Simulation summary

| crystal | space group | system | method | result |
|---|---|---|---|---|
| HfO3Rb2 | Pnma | - | r2SCAN0 | net magnetization 0.00 μB per atom |
| CuCd2GaSe4 | I-42m | - | r2SCAN meta-GGA | density 5.56 g/cm³; formation energy with respect to competing phases 22 meV atom⁻¹; cohesive energy E_c 3.02 eV per atom |
| GaIn4N5 | P21 | (100) surface plane | r2SCAN+rVV10 | specific surface energy 1.80 J/m² |
| Ag5O6Pb2 | P-31m | - | r2SCAN meta-GGA | bulk modulus B_0 107 GPa |
| Bi3I6Te2Tl | C2 | temperature: 300 | r2SCAN+rVV10 | κ_ph ∥ c (300 K, BTE, r2SCAN) 0.21 W m⁻¹ K⁻¹ |
| CaFeO4Sm | Aem2 | wavelength: 193 | HSE06 with independent particles, at long wavelengths | long-wavelength refractive index (HSE06-IPA) 2.02; HSE06 independent-particle birefringence in the long-wavelength limit 0.045 |
| AsRbSiTe | P63mc | - | r2SCAN meta-GGA | bulk modulus B_0 23 GPa |
| SbSn2 | I41/amd | - | r2SCAN+rVV10 | net magnetization 0.00 μB per atom |
| TlCu2SbS4 | P3121 | temperature: 300 | Boltzmann equation in r2SCAN | orientationally averaged κ_lat at 300 K from r2SCAN 0.74 W m⁻¹ K⁻¹; smallest eigenvalue of the κ_L tensor at 300 K (r2SCAN-BTE) 0.72 W m⁻¹ K⁻¹; ratio of κ_L in the most conductive direction to that in the least conductive at 300 K (Boltzmann transport, r²SCAN) 1.05; mean relative phonon linewidth at 300 K (BTE, r2SCAN) 7.19 %; off-diagonal fraction κ_OD/κ_L at 300 K (BTE, r2SCAN) 23.04 % |
| copper indium telluride (CuInTe2) | I-42d | - | HSE06 hybrid DFT | net magnetization 0.00 μB per atom |
| BaSr6PbBe4Ti7O26 | P1 | - | r2SCAN meta-GGA | net magnetization 0.00 μB per atom |
| Al5Mn7Ni4 | P4mm | (101) surface plane | r2SCAN meta-GGA | specific surface energy 1.69 J/m² |